Calculated properties

Task: estimate the optB88-vdW//r2SCAN+rVV10 result for bis(ethylbenzene)molybdenum adsorbed on a full inhibitor layer of acetic acid (bound by AcOH → C2H3O2* + ½ H2; 5.6 per nm²), less one molecule per cell, on clean (100)-oriented TiN surface (lateral cell area: 1.78 nm²) (remark: not checked against measurements).
Answer: energy change on adsorption of the intact molecule (negative if bound) -1.29 eV

Q: What does optB88-vdW//r2SCAN+rVV10 give for tetrakis(dimethylamido)molybdenum adsorbed on a full inhibitor layer of acetic acid (bound by AcOH → C2H3O* + O* + ½ H2; 3.9 per nm²) on pristine Mo(110) (lateral cell area: 1.54 nm²) (remark: not checked against measurements; the adsorbed precursor is ionized, so this holds only at about one per cell)?
A: The energy change on adsorption of the intact molecule (negative if bound) is -1.38 eV.

Q: What does optB88-vdW//r2SCAN+rVV10 give for bis(acetylacetonato)dioxomolybdenum adsorbed on a full inhibitor layer of aniline (bound by aniline → C6H6N* + ½ H2; 2.0 per nm²) on bare W(110) (1.48 nm² cell) (remark: not checked against measurements)?
A: The energy change on adsorption of the intact molecule (negative if bound) is -4.18 eV.

Q: What does HSE06-D3(BJ)//r2SCAN+rVV10 give for tetrakis(ethylmethylamido)hafnium adsorbed on a full inhibitor layer of trimethoxy(propyl)silane (bound by Si(nPr)(OMe)3 + H* → SiC5H13O2* + CH4O; 2.5 per nm²), less one molecule per cell, on amorphous HfO2 with 6.7 OH per nm² (1.19 nm² cell) (remark: not checked against measurements; crowded by its periodic images; one patch of a glass that a learned potential made)?
A: The energy change on adsorption of the intact molecule (negative if bound) is -1.08 eV.

Q: What does HSE06-D3(BJ)//r2SCAN+rVV10 give for Mo(CO)6 adsorbed on a full inhibitor layer of butyltrihydroxysilane (bound by Si(nBu)(OH)3 + H* → SiC4H11O2* + H2O; 2.8 per nm²), less one molecule per cell, on amorphous SiO2 with 4.1×10¹⁴ OH/cm² (lateral cell area: 1.45 nm²) (remark: not checked against measurements; one patch of a glass that a learned potential made; the slab has a lower form)?
A: The energy change on adsorption of the intact molecule (negative if bound) is -0.84 eV.

Q: What does r2SCAN+rVV10 give for RuO4 adsorbed on a full inhibitor layer of iodoethane (bound by EtI → C2H4* + I* + ½ H2; 2.5 per nm²) on pristine Ru(0001) (lateral cell area: 1.57 nm²) (remark: not checked against measurements; the inhibitors move aside, over an unknown barrier)?
A: The energy change on adsorption of the intact molecule (negative if bound) is -3.36 eV.

Q: What does rev-vdW-DF2//r2SCAN+rVV10 give for butanethiol adsorbed on hydroxylated rutile SnO2(110), with 4.7 terminal OH and 4.7 bridging OH per nm² (1.29 nm² cell) (remark: not checked against measurements; sensitive to the slab's thickness)?
A: The energy change on adsorption of the intact molecule (negative if bound) is -0.60 eV.

Task: estimate the optB88-vdW//r2SCAN+rVV10 result for bis(dimethylamino)dimethylsilane adsorbed on hydroxylated m-ZrO2(-111) surface (4.5 bridging OH/nm²) (lateral cell area: 1.33 nm²) (remark: not checked against measurements; includes a rearrangement of the surface).
Answer: energy change on adsorption of the intact molecule (negative if bound) -1.58 eV

Task: estimate the rev-vdW-DF2//r2SCAN+rVV10 result for HfCl4 adsorbed on a full inhibitor layer of hexafluoroacetylacetone (enol) (bound by Hhfac → C5HO2F6* + ½ H2; 2.7 per nm²) on bare Cu(111) (1.48 nm² cell) (remark: not checked against measurements).
Answer: energy change on adsorption of the intact molecule (negative if bound) -0.31 eV

Task: estimate the HSE06-D3(BJ)//r2SCAN+rVV10 result for tricarbonyl(trimethylenemethane)ruthenium adsorbed on a full inhibitor layer of acetylacetone (enol) (bound by Hacac + OH* → C5H7O2* + H2O; 3.1 per nm²), less one molecule per cell, on amorphous Ta2O5 with 4.7 OH per nm² (1.27 nm² cell) (remark: not checked against measurements; one patch of a glass that a learned potential made; the slab has a lower form).
Answer: energy change on adsorption of the intact molecule (negative if bound) -0.95 eV

Task: estimate the rev-vdW-DF2//r2SCAN+rVV10 result for HfCl4 adsorbed on a full inhibitor layer of acetic acid (bound by AcOH + OH* → C2H3O2* + H2O; 5.4 per nm²), less one molecule per cell, on amorphous Al2O3 with 7.2×10¹⁴ OH/cm² (lateral cell area: 1.11 nm²) (remark: not checked against measurements; includes a rearrangement of the surface; one patch of a glass that a learned potential made; the reference layer relaxed to a lower form; the slab has a lower form).
Answer: energy change on adsorption of the intact molecule (negative if bound) -1.43 eV

Task: estimate the HSE06-D3(BJ)//r2SCAN+rVV10 result for tetrakis(dimethylamido)hafnium adsorbed on a full inhibitor layer of (dimethylamino)trimethylsilane (bound by SiMe3(NMe2) + H* → SiC3H9* + C2H7N; 2.0 per nm²) on β-Si3N4(0001) with surface group densities of 6.0 nm⁻² (OH) and 6.0 nm⁻² (NH) (lateral cell area: 1.50 nm²) (remark: not checked against measurements; the slab has a lower form).
Answer: energy change on adsorption of the intact molecule (negative if bound) -0.59 eV